Crystal & Space group & System & Method & Remark & Result \\
\hline
hexagonal Fe3ZrGe2 & P63/mmc & neutral iron interstitial (Fe_i), 36-site supercell & DFT-PBEsol & - & DOS within ~0.4 eV of EF 0.627 states/eV per atom; spin polarisation of the electronic states near the Fermi level -7.92 %; total magnetization of the cell 28.44 Bohr magnetons; maximum local spin moment 2.559 Bohr magnetons \\
trigonal Zn2MgP2 (11-20) & P-3m1 & 9.8 Å thick film & DFT-r2SCAN & - & electron affinity (EA) 3.80 eV \\
cubic Sc6Si2C & Fm-3m & - & DFT-PBEsol & - & formation energy from the elements -0.58 eV atom⁻¹ \\
orthorhombic Au3Pd & Pmm2 & neutral gold vacancy (VAu) (site 1 of 3), 32-site supercell & DFT-HSE06 & - & DOS within ~0.4 eV of EF 0.256 states/eV per atom \\
hexagonal GaRhLa (10-10) & P-62m & 18.4 Å thick film & DFT-PBEsol & - & calculated energy band gap 0.00 eV \\
monoclinic SnCs2Sb2 & C2/c & silicon substitutional on antimony (SiSb), 1 out of 12 & DFT-r2SCAN & - & total magnetization of the cell 1 Bohr magnetons; maximum local spin moment 0.365 Bohr magnetons \\
rhombohedral Al2CuSr & R-3m & - & DFT-PBEsol & - & cell parameter a 4.225 Å; unit cell dimension c 17.35 Å \\
monoclinic ZnGd2O4 & C2/m & aluminum substitutional on zinc (AlZn), 1 out of 4 & SevenNet-0 (machine-learned potential) & - & energy of substitution -2.80 eV \\
orthorhombic Zn3Cu3Au2 & Pmmm & - & BEEF-vdW & - & DOS within ~0.4 eV of EF 0.267 states/eV per atom \\
BaMnAs2O8 & C2/m & - & DFT-r2SCAN & not the ground state; doubtful & directionally averaged hole effective mass (harmonic mean) 2.734 m₀ \\
Ga3AlP3As & Pm & - & vdW-DF-C09 & doubtful: it includes the strain energy of another functional's geometry & formation energy from the elements -0.40 eV atom⁻¹ \\
Ti15AgC16 & Im-3m & - & DFT (LDA) & - & DOS within ~0.4 eV of EF 0.219 states/eV per atom \\
Lu4Rh7Ge6 & Im-3m & neutral Rh interstitial, 34-atom cell, from the pure elements & r2SCAN+SOC & doubtful: it includes the strain energy of another functional's geometry & ΔEf 2.57 eV \\
Ag2Cu7 & Immm & - & DFT-PBEsol & without LO-TO splitting & highest phonon wavenumber at q = 0 (without LO–TO splitting) 252 1/cm \\
monoclinic La4N2Se3 & C2/c & antimony substitutional on selenium (SbSe) (14-fold site), 1 out of 12 & HSE12 & - & calculated electronic gap between occupied and empty levels 0.978 eV; total magnetization of the cell 1 Bohr magnetons; maximum local spin moment 0.483 Bohr magnetons \\
orthorhombic Al4Ni2HfY (010) & Amm2 & 10.1 Å thick film & AM05 & - & E_vac − EF 3.79 eV \\
hexagonal neptunium triiodide (NpI3) & P63/m & - & PBEsol+SOC & not the ground state; doubtful & calculated energy band gap 0.00 eV \\
trigonal GaIn2P2As & P-3m1 & - & DFT-PBEsol & - & cell parameter a 3.804 Å; unit cell dimension c 9.451 Å \\
orthorhombic In2Au5Pd & Pbam & tin substitutional on indium (SnIn), 1 out of 8 & optB88-vdW & - & DOS within ~0.4 eV of EF 0.356 states/eV per atom \\
beta-arsenic tritelluride & - & yttrium substitutional on tellurium (YTe) (3-fold site), 1 out of 21 & r2SCAN+D3(BJ) & doubtful & unit cell dimension c 29.87 Å \\
trigonal GaAgSc & P31m & gold substitutional on silver (AuAg) (next to 3 Ga and 6 Sc), 1 out of 9 & vdW-DF-C09 & doubtful: it includes the strain energy of another functional's geometry & energy of substitution -1.09 eV \\
monoclinic Pb4Mg3Se7 (110) & C2/m & 8.0 Å thick film & DFT-HSE06 & - & surface energy 0.26 J/m2 \\
tetragonal NiRuY2 & P4/mmm & hafnium substitutional on yttrium (HfY), 1 out of 16 & MACE-MPA-0 (machine-learned potential) & - & energy of substitution -0.47 eV \\
cubic Mg6SiO8 & Fm-3m & aluminum substitutional on magnesium (AlMg), 1 out of 12 & PBEsol+D3 & doubtful: it includes the strain energy of another functional's geometry & energy of substitution 2.82 eV \\
rhombohedral AlCoTi2 (11-20) & R3m & 5.7 Å thick film & DFT-PBEsol & - & total magnetic moment per atom 0.12 μB/atom \\
orthorhombic MoTiSi & Pnma & neutral interstitial nitrogen atom (N_i), 24-site supercell & DFT-r2SCAN & - & DOS within ~0.4 eV of EF 0.516 states/eV per atom \\
tetragonal YNbO4 & I41/a & (001) surface, 10.9 Å film & DFT-HSE06 & - & surface energy 0.86 J/m2 \\
1T-vanadium diselenide & P-3m1 & scandium substitutional on vanadium (Sc_V), 1 out of 9 & r2SCAN+D3(BJ) & - & cell parameter a 3.446 Å; unit cell dimension c 6.019 Å; average nearest-neighbor distance at the 6-coordinate dopant site 2.605 Å; ΔV_atom/V_atom 1.695 % \\
monoclinic Pd3PtTe4Se4 & Cm & - & LAK & - & DOS within ~0.4 eV of EF 0.388 states/eV per atom \\
monoclinic Ni2Pd2Pt2Fe4CoMn & Pm & - & DFT-HSE06 & - & total magnetic moment per atom 1.80 μB/atom \\
FeAl6 & Cmcm & - & mBEEF & - & R at 589 nm 60.16 %; RI at 589 nm 4.603; imaginary refractive index (589 nm) 3.851; RI at 193 nm 0.535; imaginary refractive index (193 nm) 2.630 \\
orthorhombic ordered Mg0.4Cd0.6Se0.4Te0.6 (100) & Imm2 & 6.7 Å thick film & DFT-PBEsol & doubtful: the cells may differ in a second way, such as a distortion that only some of them made, so their differences needn't come from the stated change & electron affinity (EA) 3.88 eV \\